With r2SCAN on r2SCAN+rVV10 geometries, we obtain for a surface W atom (bonded to H and 10 W; level with the adsorbate-free surface's top heavy atom; one of 3 alike) beside reacted SiH2(NEt2)2 (split into C8H21N2Si (on W) and H (on W)) on pristine W(110) (coverage 0.67 × 10¹⁴ cm⁻²) (remark: other products may be lower) a ground-state Bader charge of W of 0.07 e, a Bader charge of W with the core hole (hole charge included) of -0.51 e and an initial-state W 4f7/2 CLS range over like atoms (max − min) of 0.14 eV.

With r2SCAN on r2SCAN+rVV10 geometries, we obtain for a W atom (bonded to 6 F, and to O of the surface) of intact adsorbed WF6 on bare monoclinic-phase HfO2 (001) substrate (coverage 0.95 × 10¹⁴ cm⁻²) (remark: the surface is metastable, as it has a lower form; at best metastable, as a reacted form is lower; a bond of the surface opens; less sure, as electrons probably drifted into a level that the hole pulls down) a Bader charge of W with the core hole (hole charge included) of 3.05 e and a Bader electrons gained by the adsorbate upon core-hole creation (overestimates the charge transfer) of 0.64.

Calculations on tungsten diffusing by the vacancy mechanism in RuSi [Pm-3m] (substitutional on the Ru site, paired with V_Ru) with r2SCAN yield a net atomic charge of W from Bader analysis, lowest-energy state of -0.01 e, a local magnetic moment on W in the most stable configuration of 0 μ_B, a ground-state relaxation volume of -3.0 Å³, a nearest tungsten-silicon separation in the lowest-energy state of 2.52 Å and a nearest tungsten-ruthenium separation in the lowest-energy state of 2.97 Å.

With r2SCAN on r2SCAN+rVV10 geometries, we obtain for a W atom (in Cl3HSW; bonded to 3 Cl and S, and to O of the surface) of the adsorbed product of the step O-WCl4* + H2S → O-WCl3(SH)* + HCl (earlier: WCl5 binds at O-H and loses Cl as HCl) on silanol-terminated SiO2 (α-cristobalite, (101) face) with 4.9 single ≡Si–OH sites per nm² (coverage 0.61 × 10¹⁴ cm⁻²) (remark: the product may have lower forms) a ground-state Bader charge of W of 2.24 e, a Bader charge of W with the core hole (hole charge included) of 1.98 e, a ground-state local spin moment of W of 0.79 μ_B, a local spin moment of W in the presence of the core hole of 0.72 μ_B and a Bader electrons gained by the adsorbate upon core-hole creation (overestimates the charge transfer) of 0.29.

Calculations on a W atom (in F5W; bonded to 5 F, and to Rh of the surface) of the adsorbed product of the step WF6 → WF5* + F* on pristine Rh(111) (coverage 1.01 × 10¹⁴ cm⁻²) with r2SCAN on r2SCAN+rVV10 geometries (remark: the product may have lower forms) yield a ground-state Bader charge of W of 2.86 e, a Bader charge of W with the core hole (hole charge included) of 2.47 e and a Bader electrons gained by the adsorbate upon core-hole creation (overestimates the charge transfer) of 1.19.

Calculations on a pair made of nitrogen on the sulfur site and tantalum on the tungsten site in 2H-WS2 (2H, expt. lattice, 0 charge state) with r2SCAN yield a mean Bader charge per atom for 2 W atoms lying 2.4 Å from the defect center of 1.53 e, a Bader charge of one S atom 2.4 Å from the defect center of -0.72 e, a mean Bader charge per atom for 2 S atoms lying 2.7 Å from the defect center of -0.75 e, a mean Bader charge per atom for 2 S atoms lying 3.2 Å from the defect center of -0.76 e, a mean Bader charge per atom for 2 W atoms lying 3.4 Å from the defect center of 1.37 e and a mean Bader charge per atom for 2 S atoms lying 3.4 Å from the defect center of -0.70 e.